Calculated properties

K₃Cs₃Br₂ClI₃ [Cm, #8]
functional: EV93
theoretical bandgap energy: 4.53 eV

LaH₂I [R3̄m, #166], +4.5% shear strain between [11-20] and [1-100]
functional: DFT (LDA)
theoretical bandgap energy: 1.98 eV

InSbGeSe4 [R3m]
functional: B3LYP
theoretical bandgap energy: 1.37 eV

NaCsO [P4/nmm, #129]
functional: DD-RSH-CAM
theoretical bandgap energy: 3.57 eV

Ta₂SiB [P6₃/mmc, #194]
functional: hybrid DFT (HSE06)
theoretical bandgap energy: 0.00 eV

Sn₂TiSr₂BaO₉ [P3m1, #156]
functional: evGW0@r2SCAN
theoretical bandgap energy: 5.37 eV

Pd₂PtMg [P4/mmm, #123]
functional: LAK
theoretical bandgap energy: 0.00 eV

SrSe2 [I4/mmm]
functional: DFT (LDA)
theoretical bandgap energy: 0.00 eV

AuBa₂As [R3̄m, #166]
functional: DD-RSH-CAM
theoretical bandgap energy: 1.12 eV

Ca6ZrS8 [Fm-3m]
functional: HISS+SOC
theoretical bandgap energy: 3.51 eV

Zn₂CdSe₃ [P3m1, #156], at 4.5 GPa
functional: QSGW
theoretical bandgap energy: 2.65 eV

V₆Pb₂BaO₁₈ [C2, #5], +3% shear strain between [001] and [010]
functional: HISS
theoretical bandgap energy: 4.67 eV

Nb₂B [R3m, #160]
functional: HISS
theoretical bandgap energy: 0.00 eV

Sc₂S₃ [R3̄c, #167], +1.6% biaxial strain in the (11-20) plane
functional: RS-DDH
theoretical bandgap energy: 2.51 eV
measured: unstrained Sc2S3 (Fddd): band gap 2.8 eV

Sn₂Zn₂Cu₄Se₇S [P1, #1], at 4.5 GPa
functional: HSEsol
theoretical bandgap energy: 0.81 eV

CuSrAsF [P4/nmm, #129], +3.38% shear strain between [100] and [001]
functional: HSEsol
theoretical bandgap energy: 0.00 eV

B5N3PAs [Imm2], +2.25% shear strain between [001] and [100]
functional: hybrid DFT (HSE06)
theoretical bandgap energy: 1.20 eV

InAgNi [Imma, #74]
functional: DFT (LDA)
theoretical bandgap energy: 0.00 eV

Bi₂Se₃ [P2₁/m, #11]
functional: DFT (LDA)
theoretical bandgap energy: 0.77 eV
measured: Bi2Se3 (phase not stated): band gap 0.3 eV (bulk, approximate)

SrCs₂F₄ [I4/mmm, #139], -1% biaxial strain in the (001) plane
functional: TASK
theoretical bandgap energy: 9.29 eV

Zn₂LuSrSi₂ [P3̄m1, #164], on the lattice of SrLaZn2Si2
functional: DFT (LDA)
theoretical bandgap energy: 0.00 eV

In2PAs [P3m1], on the lattice of In2PSb
functional: HSE12
theoretical bandgap energy: 0.38 eV

CsNa2As [R-3m]
functional: SCAN0
theoretical bandgap energy: 1.43 eV

Pt₃CaB [P4mm, #99]
functional: HSEsol
theoretical bandgap energy: 0.00 eV